{"compound": "Ag3Sn", "space_group": "No. 225", "system": "on the lattice of Pd3Sn", "method": "LAK", "calculated band gap [eV]": 0.00, "experiment": "unstrained Ag3Sn (Pmmn): band gap = 0 eV (a metal, no gap)"}
{"compound": "Fe5SbAs3", "space_group": "No. 44", "system": "+2.25% shear strain between [001] and [100]", "method": "PBEsol+DMFT", "largest lasting moment of a d shell in the paramagnet [μB]": 1.417, "largest instantaneous moment of a d shell [μB]": 2.134, "mass enhancement of the quasiparticles": 2.478}
{"compound": "Bi3InS6", "space_group": "No. 36", "method": "HSE", "calculated smallest direct gap [eV]": 2.299}
{"compound": "Cu4ZnAl", "space_group": "No. 12", "method": "HSE", "calculated band gap [eV]": 0.00}
{"compound": "Ti2Mo2CN", "space_group": "Imm2", "system": "-4.5% biaxial strain in the (100) plane, other dimensions held", "method": "SCAN", "density of states within about 0.2 eV of the Fermi level [states/eV per atom]": 0.786}
{"compound": "Fe5Al3", "space_group": "No. 229", "system": "-1% biaxial strain in the (001) plane", "method": "GGA-PBEsol", "energy relative to the unstrained cell [meV/atom]": 2.257, "mean in-plane stress, positive in tension [GPa]": -3.195}
{"compound": "Cu2CrSiSe4", "space_group": "No. 31", "system": "+2.4% biaxial strain in the (100) plane", "method": "HSE", "net moment [μB per atom]": 0.50}
{"compound": "Cd3BeS2Te2", "space_group": "No. 25", "method": "r²SCAN", "remark": "without LO-TO splitting", "top optical phonon [cm⁻¹]": 453}
{"compound": "AlSbSe4", "space_group": "No. 12", "method": "HSEsol", "calculated band gap [eV]": 0.00}
{"compound": "Ti5Mo3", "space_group": "No. 123", "system": "-2.25% uniaxial strain along [001]", "method": "MS-B86bl", "density of states within about 0.2 eV of the Fermi level [states/eV per atom]": 1.529}
{"compound": "NaMnPO5", "space_group": "P-1", "system": "+4.5% shear strain between [001] and [010]", "method": "r²SCAN", "largest spin moment on one atom [μB]": 2.606, "energy relative to the unstrained cell [meV/atom]": 2.232, "shear stress [GPa]": 1.563}
{"compound": "Cs2ZrI3Cl3", "space_group": "No. 42", "method": "r²SCAN", "calculated band gap [eV]": 2.20}
{"compound": "Ti5Pb", "space_group": "Cmmm", "system": "on the lattice of Ti5Ge", "method": "r²SCAN", "density of states within about 0.2 eV of the Fermi level [states/eV per atom]": 0.997}
{"compound": "YRh2GeP", "space_group": "No. 107", "method": "MACE-MPA-0 (machine-learned potential)", "volume [Å³ per atom]": 16.6}
{"compound": "C38H22", "space_group": "No. 14", "system": "at 2 GPa", "method": "MS1", "hole mass (harmonic mean over directions) [m_e]": 2.674}
{"compound": "RbTlSc2S4", "space_group": "No. 187", "method": "TM", "hole mass (harmonic mean over directions) [m_e]": 0.757}